Within LDA on r²SCAN+rVV10 geometries, a shorted capacitor of monoclinic (P21/c) HfO2 (001) between Mo(110) electrodes (8 cation planes thick, clamped to the polar phase's lattice, twofold axis a along the polar phase's long axis, bcc Mo strained to fit the film, abrupt single-domain model) (remark: not checked against measurements) is found to have a ΔE vs. the same capacitor with a polar film of -14 meV per formula unit and a part of the energy relative to the polar capacitor that comes from the two interfaces and the field of 0.31 J/m².
a short-circuited capacitor of (001)-oriented monoclinic Hf0.5Zr0.5O2 (space group P21/c) with (110)-oriented tungsten electrodes (8 cation planes thick, ordered alloy, clamped to the polar phase's lattice, twofold axis a along the polar phase's long axis, bcc W strained to fit the film, abrupt single-domain model) was studied in PBEsol with a finer k-mesh on r²SCAN+rVV10 geometries (remark: not checked against measurements), where its ΔE vs. the same capacitor with a polar film equals -8 meV per formula unit.